Calculated properties

When rhombohedral cesium hexafluoroiodate(V) (CsIF<sub>6</sub>) in R-3, no. 148 is calculated with GW (G0W0@HSE06), the theoretical min. direct gap is 7.411 eV. When cubic LiScC in F-43m, no. 216 (ε_[111] = -2%, uniaxial) is calculated with DFT-r2SCAN, the cell parameter a is 5.306 Å, the crystallographic density D<sub>x</sub> is 2.843 g cm⁻³, the average nearest-neighbor distance is 2.254 Å, the d<sub>min</sub>(Li–first shell) is 2.245 Å, the largest Li–ligand distance in the first coordination shell is 2.315 Å and the mean strain normal to the load axis is 0.637 %. We ran DFT-HSE06 on Ca5MgLa4 in P2/m (remark: doubtful: the cell and its end members may not have kept one structure) and found that its mixing energy relative to Ca<sub>3</sub>La<sub>2</sub> and Mg<sub>3</sub>La<sub>2</sub> in the R-3m structure is 3.837 meV atom⁻¹. When trigonal Si<sub>3</sub>Ge<sub>2</sub>Sn in P3m1, no. 156 is calculated with GFN1-xTB (tight binding), the softest optical mode frequency at q = 0 (negative if unstable) is 44.12 cm⁻¹. When ZrHf2Ru in P4mm is calculated with DFT (LDA), the enthalpy of formation is -0.3 eV/atom. We ran DFT-PBEsol on BaBi2O6 in P-31m and found that its elastic stiffness coefficient c<sub>33</sub> is 79.62 GPa, its elastic stiffness coefficient c<sub>44</sub> is 29.69 GPa, its Voigt-Reuss-Hill Poisson ratio ν<sub>VRH</sub> is 0.320, its polycrystalline longitudinal elastic wave velocity v<sub>l</sub> is 4.091 km/s, its v<sub>t</sub> (polycrystal) is 2.107 km/s and its elastic Debye temperature θ<sub>D</sub> is 271.4 K. We ran PET-OMAD-S (machine-learned potential) on rhombohedral MoV<sub>2</sub>C<sub>2</sub> in R-3m, no. 166 and found that its shear modulus (VRH average) is 119.6 GPa, its Young's modulus (Voigt–Reuss–Hill average) is 308.4 GPa, its elastic stiffness coefficient c<sub>11</sub> is 434.6 GPa, its elastic stiffness coefficient c<sub>12</sub> is 122.0 GPa, its elastic stiffness coefficient c<sub>13</sub> is 167.8 GPa and its elastic stiffness coefficient c<sub>33</sub> is 411.0 GPa. We ran DFT-r2SCAN on orthorhombic Ag<sub>2</sub>GeSSe<sub>2</sub> in Imm2, no. 44 and found that its enthalpy of formation is -0.2 eV/atom.